r2SCAN gives the (310) facet of Mg₂FeIr₅B₂ (P4/mbm, no. 127) (terminated by Fe (out of Fe₂Ir₂B₂), with Mg beneath) a work function φ of 4.56 eV.

r2SCAN gives the (0001) facet of Ti₂AlN (R3m, no. 160) (Ti-terminated, with N beneath) a work function φ of 4.81 eV.